DFT results

The (100) surface of InAlSe2 (space group I4/mcm) (4.1 Å film) was studied in r2SCAN, where its nearest-neighbor distance averaged over all atoms equals 2.553 angstrom, its z_max − z_min of the slab's atomic positions equals 2.529 angstrom and its closest atom–atom distance equals 2.397 angstrom. monoclinic BaCrO4Sr (010) (space group P2_1/m) (film 5.8 angstroms in thickness) was studied in HSE06, where its nearest-neighbor distance averaged over all atoms equals 1.969 angstrom, its z_max − z_min of the slab's atomic positions equals 4.971 angstrom and its closest atom–atom distance equals 1.720 angstrom. Within HSE06, monoclinic AgS2Sb (001) (space group P2/c) (film 10.8 angstroms in thickness) is found to have a nearest-neighbor distance averaged over all atoms of 2.460 angstrom, a z_max − z_min of the slab's atomic positions of 9.307 angstrom and a closest atom–atom distance of 2.385 angstrom. The (10-10) surface of CoPt5 (space group P-62m) (16.4 Å film) was studied in r2SCAN, where its nearest-neighbor distance averaged over all atoms equals 2.658 angstrom, its z_max − z_min of the slab's atomic positions equals 14.91 angstrom and its closest atom–atom distance equals 2.541 angstrom. Within r2SCAN, orthorhombic Ag3Al2Au8 (010) (space group Cmmm) (film 14.9 angstroms in thickness) is found to have a nearest-neighbor distance averaged over all atoms of 2.622 angstrom, a z_max − z_min of the slab's atomic positions of 14.44 angstrom and a closest atom–atom distance of 2.499 angstrom. The (100) surface of TiCoGe (space group Pnma) (12.3 Å film) was studied in r2SCAN, where its nearest-neighbor distance averaged over all atoms equals 2.385 angstrom, its z_max − z_min of the slab's atomic positions equals 11.37 angstrom and its closest atom–atom distance equals 2.307 angstrom. Within HSE06, tetragonal Ga3In2Sb5 (100) (space group I-4m2) (film 4.4 angstroms in thickness) is found to have a nearest-neighbor distance averaged over all atoms of 2.669 angstrom, a z_max − z_min of the slab's atomic positions of 3.266 angstrom and a closest atom–atom distance of 2.608 angstrom. monoclinic P4V (001) (space group C2/m) (film 4.9 angstroms in thickness) was studied in r2SCAN, where its nearest-neighbor distance averaged over all atoms equals 2.112 angstrom, its z_max − z_min of the slab's atomic positions equals 3.505 angstrom and its closest atom–atom distance equals 2.059 angstrom. Within r2SCAN, tetragonal AlTa2 (001) (space group I4_1/amd) (film 19.4 angstroms in thickness) is found to have a nearest-neighbor distance averaged over all atoms of 2.809 angstrom, a z_max − z_min of the slab's atomic positions of 17.37 angstrom and a closest atom–atom distance of 2.808 angstrom. Within PBEsol, tetragonal ErGe2Mn2 (100) (space group I4/mmm) (film 3.9 angstroms in thickness) is found to have a nearest-neighbor distance averaged over all atoms of 2.496 angstrom, a z_max − z_min of the slab's atomic positions of 2.614 angstrom and a closest atom–atom distance of 2.385 angstrom. tetragonal MnN (110) (space group I4/m) (film 15.8 angstroms in thickness) was studied in PBEsol, where its nearest-neighbor distance averaged over all atoms equals 1.782 angstrom, its z_max − z_min of the slab's atomic positions equals 14.03 angstrom and its closest atom–atom distance equals 1.741 angstrom. A film with its surfaces parallel to the (110) planes of DyS (≈8 Å thick, Dy → Y substitution at the outermost Dy sites) was studied in PBEsol, where its nearest-neighbor distance averaged over all atoms equals 2.691 angstrom, its thickness between the outermost atoms equals 5.940 angstrom and its distance from a substituted site to the nearest host atom in the film equals 2.634 angstrom. The (100) surface of CrFe3Ir4 (space group I4/mmm) (3.7 Å film) was studied in PBEsol (remark: doubtful), where its nearest-neighbor distance averaged over all atoms equals 2.428 angstrom, its z_max − z_min of the slab's atomic positions equals 2.550 angstrom and its closest atom–atom distance equals 2.383 angstrom. The (10-10) surface of Zn3SeTe2 (space group P63mc) (7.2 Å film) was studied in HSE06, where its nearest-neighbor distance averaged over all atoms equals 2.508 angstrom, its z_max − z_min of the slab's atomic positions equals 5.435 angstrom and its closest atom–atom distance equals 2.346 angstrom. triclinic CsS2SeTi (110) (space group P-1) (film 10.3 angstroms in thickness) was studied in PBEsol, where its nearest-neighbor distance averaged over all atoms equals 2.498 angstrom, its z_max − z_min of the slab's atomic positions equals 9.596 angstrom and its closest atom–atom distance equals 2.124 angstrom. Within PBEsol, tetragonal Co3Fe4Pd (110) (space group I4_1/amd) (film 4.1 angstroms in thickness) is found to have a nearest-neighbor distance averaged over all atoms of 2.358 angstrom, a z_max − z_min of the slab's atomic positions of 2.127 angstrom and a closest atom–atom distance of 2.329 angstrom. tetragonal Cl5Fr2OTa (100) (space group I4mm) (film 7.1 angstroms in thickness) was studied in HSE06, where its nearest-neighbor distance averaged over all atoms equals 2.497 angstrom, its z_max − z_min of the slab's atomic positions equals 6.617 angstrom and its closest atom–atom distance equals 1.731 angstrom. Within r2SCAN, tetragonal BiCa2OSbSr2 (100) (space group I4mm) (film 9.5 angstroms in thickness) is found to have a nearest-neighbor distance averaged over all atoms of 2.728 angstrom, a z_max − z_min of the slab's atomic positions of 7.332 angstrom and a closest atom–atom distance of 2.324 angstrom. Within HSE06, the (11-20) surface of KBrF6 (space group R-3m) (3.8 Å film) is found to have a nearest-neighbor distance averaged over all atoms of 1.975 angstrom, a z_max − z_min of the slab's atomic positions of 2.585 angstrom and a closest atom–atom distance of 1.858 angstrom. An isolated sheet of rhombohedral CSe3Ta3 (space group R-3) (1-layer) was studied in r2SCAN+D3(BJ), where its nearest-neighbor distance averaged over all atoms equals 2.345 angstrom, its thickness between the outermost atoms equals 5.908 angstrom and its lattice parameter along the a axis equals 5.701 angstrom. Within r2SCAN, the (101) surface of rutile WO2 (space group P42/mnm) (4.7 Å film) is found to have a nearest-neighbor distance averaged over all atoms of 1.895 angstrom, a z_max − z_min of the slab's atomic positions of 3.647 angstrom and a closest atom–atom distance of 1.863 angstrom. A film with its surfaces parallel to the (110) planes of Cu2Nb (thickness ≈ 10 Å, indexed as {100} in the underlying cubic cell, Ru substituted for the outermost Cu) was studied in PBEsol, where its nearest-neighbor distance averaged over all atoms equals 2.569 angstrom, its thickness between the outermost atoms equals 8.137 angstrom and its distance from a substituted site to the nearest host atom in the film equals 2.589 angstrom. Within r2SCAN, orthorhombic NbPt2 (110) (space group Immm) (film 11.4 angstroms in thickness) is found to have a nearest-neighbor distance averaged over all atoms of 2.714 angstrom, a z_max − z_min of the slab's atomic positions of 9.106 angstrom and a closest atom–atom distance of 2.691 angstrom. The (010) surface of orthorhombic MnNiGe (space group Pnma) (5.4 Å film) was studied in r2SCAN, where its nearest-neighbor distance averaged over all atoms equals 2.418 angstrom, its z_max − z_min of the slab's atomic positions equals 4.208 angstrom and its closest atom–atom distance equals 2.296 angstrom. Within PBEsol, hexagonal Co3Sc2Si (10-10) (space group P6_3/mmc) (film 12.9 angstroms in thickness) is found to have a nearest-neighbor distance averaged over all atoms of 2.443 angstrom, a z_max − z_min of the slab's atomic positions of 11.51 angstrom and a closest atom–atom distance of 2.297 angstrom. Within PBEsol, cubic CrMo (001) (space group Fd-3m) (film 12.0 angstroms in thickness) (remark: doubtful) is found to have a nearest-neighbor distance averaged over all atoms of 2.541 angstrom, a z_max − z_min of the slab's atomic positions of 10.35 angstrom and a closest atom–atom distance of 2.501 angstrom. Within r2SCAN, the (100) surface of Hf2Zn2Ga (space group P4/mbm) (12.8 Å film) is found to have a nearest-neighbor distance averaged over all atoms of 2.595 angstrom, a z_max − z_min of the slab's atomic positions of 11.98 angstrom and a closest atom–atom distance of 2.418 angstrom. Within HSE06, tetragonal AlBCu2S4 (100) (space group I-4) (film 7.6 angstroms in thickness) is found to have a nearest-neighbor distance averaged over all atoms of 2.026 angstrom, a z_max − z_min of the slab's atomic positions of 7.844 angstrom and a closest atom–atom distance of 1.787 angstrom. tetragonal Nb5Ta2 (110) (space group I4/mmm) (film 9.3 angstroms in thickness) was studied in r2SCAN, where its nearest-neighbor distance averaged over all atoms equals 2.754 angstrom, its z_max − z_min of the slab's atomic positions equals 6.886 angstrom and its closest atom–atom distance equals 2.738 angstrom. Within PBEsol, tetragonal CoCu2RuTi4 (110) (space group P4mm) (film 8.6 angstroms in thickness) is found to have a nearest-neighbor distance averaged over all atoms of 2.464 angstrom, a z_max − z_min of the slab's atomic positions of 6.525 angstrom and a closest atom–atom distance of 2.302 angstrom. The (100) surface of Ca2CuO3 (space group Immm) (4.8 Å film) was studied in r2SCAN, where its nearest-neighbor distance averaged over all atoms equals 1.986 angstrom, its z_max − z_min of the slab's atomic positions equals 3.475 angstrom and its closest atom–atom distance equals 1.892 angstrom. Within r2SCAN, cubic Nb4Se8Sn (001) (space group F-43m) (film 10.5 angstroms in thickness) is found to have a nearest-neighbor distance averaged over all atoms of 2.532 angstrom, a z_max − z_min of the slab's atomic positions of 8.413 angstrom and a closest atom–atom distance of 2.446 angstrom.